With HSE06-D3(BJ)//r²SCAN+rVV10, we obtain for the etch step (*O)3SiF + ClF3(g) → (*O)2SiF2 + *OClF2 (ClF3 breaking the Si-O back bond) on amorphous SiO2 with 4.1 OH per nm² (at the Si that starts bonded to F at 1.59, O at 1.60, O at 1.61 and O at 1.63 Å, whose 1.63 Å bond breaks, 1.45 nm² cell) (remark: one patch of a glass that a learned potential made; one site of one small amorphous model; the reference surface relaxed to a lower form; the surface is metastable, as it has a lower form) a calculated band gap of the thin slab before the reaction step, including surface states of 7.55 eV, a HOMO level of the slab before the etch step (E_vac = 0) of -9.38 eV, a vacuum-referenced lowest unoccupied eigenvalue of the slab prior to the step of -1.84 eV and a calculated E_gap (thin slab, incl. surface states, products adsorbed) of 4.71 eV.

Calculations on the etch step (*N)SiF3 + HF(g) + NH3(g) → *NH + NH3(g) + SiF4(g) (HF breaking the last Si-N back bond, with NH3 as the proton's relay; once the site has reacted with 2 HF) on OH/NH-terminated β-Si3N4(0001) (6.0 OH/nm², 6.0 NH/nm²) (periodic slab with a lateral area of 1.50 nm²) with HSE06-D3(BJ)//r²SCAN+rVV10 (remark: one edge is a state of the slab's back; the surface is metastable, as it has a lower form) yield a calculated band gap of the thin slab before the reaction step, including surface states of 5.02 eV, a HOMO level of the slab before the etch step (E_vac = 0) of -7.11 eV, a vacuum-referenced lowest unoccupied eigenvalue of the slab prior to the step of -2.09 eV, a calculated Eg (thin slab with surface states, after the step, any gaseous product desorbed) of 5.04 eV, a highest occupied orbital energy ε_HOMO of the slab relative to E_vac (post-step, any volatile product removed) of -6.51 eV and a vacuum-referenced energy of the slab's lowest unoccupied state after reaction and desorption of any volatile product of -1.47 eV.

Calculations on the etch step F2(g) → F (on a further Si and a further Si) + F (on a further Si), with the surface's Si-Si parted (the first reaction of F2 near the Sn-Si back bond of (*Si)SnF3; once the site has reacted with 2 F2; Sn in place of the reacting Si atom) on F/Si(100)-(2×1) with F-Si-Si-F dimers (periodic slab with a lateral area of 1.18 nm²) with HSE06-D3(BJ)//r²SCAN+rVV10 (remark: its k-points omit Γ, so the gap may be too wide) yield a calculated band gap of the thin slab before the reaction step, including surface states of 2.09 eV, a HOMO level of the slab before the etch step (E_vac = 0) of -7.55 eV, a vacuum-referenced lowest unoccupied eigenvalue of the slab prior to the step of -5.46 eV and a calculated E_gap (thin slab, incl. surface states, products adsorbed) of 1.47 eV.